First-principles data

The band of the symmetric Si-H stretch of SiH2 bonded to C and Si (one mode per cell) at the reacting site after the step Si2H6(g) → Si2H5* + H* (at the two atoms of one dimer (bare Si and bare C)) on bare silicon (001) surface with a 2×1 reconstruction (cell area 2.4 nm²) was studied in DFT (PBEsol) (remark: not checked against measurements; the product may have lower forms), where its infrared intensity (per cell, field normal to the surface) equals 7.2 km/mol. The band of the O-H stretch of weakly hydrogen-bonded OH bonded to Ga and Si (one mode per cell) at the reacting site after the step O-H* + GaMe3 → O-GaMe2* + CH4 on SiO2(101) (α-cristobalite, 4.9 single silanols/nm²) (cell area 1.6 nm²) was studied in DFT (PBEsol) (remark: not checked against measurements; the product may have lower forms; rough, from few k-points), where its infrared intensity (per cell, summed over both in-plane directions) equals 20 km/mol.